{"compound": "TaAl3", "space_group": "I4/mmm", "system": "D022 structure, under a constant hydrostatic pressure of 4 GPa, in tension along [001], other stresses relaxed, stress and strain counted from the hydrostatic state", "method": "r2SCAN", "ε_trans (⊥ load, ⊥ [100]) at ε_axial = +15% [%]": -1.5}
{"compound": "β-Si3N4", "space_group": "P63/m", "system": "Mg on Si's site next to Si on N's site, on the N site with 3 Si neighbours at a mean 1.74 Å, net spin 1 μB at charge -2 and 0 μB at charge -3", "method": "DD-r2SCAN", "remark": "the pair isn't bound at some charges; such values missed their lab check", "emission linewidth at 0 K for electron capture by the -2 charge state [eV]": 0.53, "spectral width of the emission at T = 0 K (h⁺ capture, initial q = -3) [eV]": 0.58}
{"compound": "InSb (F-43m) with S on 6.25% of the Sb sites (9.0×10²⁰ cm⁻³)", "system": "periodic array of neutral dopants, at the undoped r2SCAN+rVV10 lattice, no spin-orbit coupling", "method": "TASK on r2SCAN geometries", "remark": "not checked against measurements", "scattering potential of the dopant for conduction electrons (product of cell volume and r.m.s. matrix element, wave vector change 0.96 Å⁻¹, 0.72 eV from the band edge) [eV Å³]": 97}
{"compound": "2H-WSe2", "space_group": "P63/mmc", "system": "O on Se's site next to P on Se's site, 2H polytype, at the measured lattice, charge -1, C3v symmetry", "method": "RPBE", "interatomic distance d_O–W from the defect O, averaged over 3 adjacent W atoms [Å]": 2.090, "interatomic distance d_P–W from the defect P, averaged over 3 adjacent W atoms [Å]": 2.452}
{"compound": "SiO2/Si3N4 stack", "system": "N atom (bonded to 3 Si at 1.71 to 1.75 Å; 2.8 Å from the defect's centre; 6.4 Å into the amorphous Si3N4 from the other interface) at an N vacancy (charge +1; 6.2 Å into the amorphous Si3N4 from the interface) in a stack", "method": "r2SCAN ΔSCF on HSE06 geometries", "remark": "atoms' shifts narrowly missed their lab check; one small model of the interface", "N 1s XPS peak shift toward higher binding energy from the average position inside the amorphous Si3N4 before the defect is introduced [eV]": 0.55}
{"compound": "fluorinated (-111) facet of m-HfO2 (θ_F = 18.3 nm⁻²)", "system": "C atom (bonded to 4 C) of intact adsorbed dicobalt hexacarbonyl tert-butylacetylene, surface coverage 0.76 nm⁻²", "method": "r2SCAN ΔSCF on r2SCAN+rVV10 geometries", "remark": "its lab check passed, but had no case like this; the surface is metastable, as it has a lower form; a bond of the surface opens; less sure, as electrons probably drifted into a level that the hole pulls down", "C 1s BE (vs. E_vac of the adsorbate-free surface, one-point calibration to experiment) [eV]": 291.33}
{"compound": "gaseous IrCp(PF3)", "system": "name: (cyclopentadienyl)(trifluorophosphine)iridium", "method": "binary-encounter-Bethe (BEB) theory on G0W0 levels//ωB97X-D3(BJ)", "remark": "not checked against measurements; a ground state's spin is unsure", "σ_max (total electron-impact ionization) [Å²]": 25.0, "E(σ_max) for electron-impact ionization [eV]": 79}
{"compound": "As1 Ga1", "space_group": "F-43m", "system": "Sn_Ga at the Ga core of the Lomer edge dislocation, Burgers vector 1/2⟨110⟩, line along ⟨110⟩, glide plane (001), core structure: 5/7 ring, one defect per 16.0 Å of line", "method": "HSE06 on r2SCAN geometries", "remark": "not checked against measurements; the crystal between the cell's cores is strongly sheared", "thermodynamically stable defect charge state at the core, EF at 47% of the band gap above the VBM [e]": 1, "stable q (bulk site, EF 47% of the way from VBM to CBM) [e]": 1}
{"compound": "zinc-blende ZnS", "space_group": "F-43m", "system": "tin substituting for zinc (Sn_Zn), charge 0, atom: S with 3 Zn at 2.30 to 2.32 Å and 1 Sn at 2.69 Å, 2.7 Å from the defect", "method": "r2SCAN ΔSCF", "remark": "such values missed their lab check, which had only other elements", "change in sulfur 2p binding energy from its perfect-crystal value [eV]": -0.60, "S 2p initial-state CLS vs. defect-free bulk [eV]": -0.39, "final-state contribution to the S 2p core-level shift relative to the perfect crystal [eV]": -0.21}
{"compound": "interstitial oxygen near the interface between amorphous Al2O3 and the underlying amorphous InGa3Zn2O8", "system": "d = 3.6 Å from interface 1 into a-Al2O3, first shell: 1 Al / 1 O (charge +1), 4 Al (charge -2)", "method": "HSE06", "remark": "one site in one model; a metastable level; this method missed its lab check; includes rebonding", "mass-weighted atomic displacement on charge capture or emission, ΔQ (0/-1) [amu^½ Å]": 7.8}
{"compound": "reaction ZrBr4* + Si* → ZrBr3* + SiBr* on Si-terminated ZrSi2(021) (axes c < a < b)", "method": "optB88-vdW//rev-vdW-DF2", "remark": "the same calculation in rev-vdW-DF2 missed its lab check; the saddle has no imaginary mode on a rigid slab", "reaction barrier referenced to the separately adsorbed reactants [eV]": 0.31}
{"compound": "a-Al2O3 on a-SiO2", "system": "O vacancy with added 2 H (charge +2; 1.8 Å into the amorphous Al2O3 from the interface; nearest its centre are O at 1.3 Å, H at 1.3 Å and Al at 1.9 Å) in a stack", "method": "PBEsol on HSE06 geometries", "remark": "atoms' shifts narrowly missed their lab check; one small model of the interface; includes a wider rearrangement of the stack", "initial-state shift in the 1s binding energy of one oxygen atom caused by the defect centered 1.3 Å away [eV]": 2.15, "initial-state shift in the 2p binding energy of one aluminum atom caused by the defect centered 1.9 Å away [eV]": 1.14, "initial-state shift in the 2p binding energy of one aluminum atom caused by the defect centered 2.0 Å away [eV]": 1.05, "initial-state shift in the 2p binding energy of one aluminum atom caused by the defect centered 2.1 Å away [eV]": 1.17, "initial-state shift in the 1s binding energy of one oxygen atom caused by the defect centered 2.2 Å away [eV]": 0.53, "initial-state shift in the 1s binding energy of one oxygen atom caused by the defect centered 2.4 Å away [eV]": 0.84}
{"compound": "C2H4 adsorbed on F-terminated Si(100)-(2×1) with one F per dimer atom", "system": "coverage 0.85 per nm², reacted: 2 of its C on 1 Si, inserted into a surface bond, and in the surface 1 Si-Si bond opened", "method": "r2SCAN+rVV10", "remark": "not checked against measurements; other products may be lower", "energy change on reactive adsorption of the gas-phase molecule (negative if exothermic) [eV]": -1.87}
{"compound": "Re5/Ag(111)", "system": "lowest in energy among the heaped or upright isomers", "method": "r2SCAN+rVV10", "minimum Re-Re interatomic distance in the cluster [Å]": 2.35, "shortest interatomic distance to Ag in the surface [Å]": 2.74, "sum of the Bader charges of the cluster atoms [e]": 0.56, "net Hirshfeld spin moment of the cluster [Bohr magnetons]": 3.7, "binding energy of the cluster to the surface, relative to the free cluster in the same frozen geometry (positive if bound) [eV]": 7.98}
{"compound": "CH3CH2CH2CH2* → CH3CH2CHCH2* + H* on Ir(100)", "method": "optB88-vdW//rev-vdW-DF2", "remark": "not checked against measurements", "reaction energy relative to isolated adsorbed species, without coadsorbate interactions [eV]": -0.52}
{"compound": "wurtzite AlN", "space_group": "P63mc", "system": "Si on Al's site next to Y on Al's site, in its lowest form at each charge", "method": "HSE06", "remark": "not checked against measurements", "lowest principal value of the force dipole tensor at defect charge q = +1, Fermi level at the top of the valence band (positive when it dilates the crystal) [eV]": 8.9, "middle eigenvalue of the elastic dipole tensor, charge state +1, EF at the valence band maximum (positive for lattice expansion) [eV]": 12.4, "highest principal component of the elastic dipole tensor, P_max (charge state +1, Fermi level at the valence band maximum, positive for expansion of the host) [eV]": 13.8}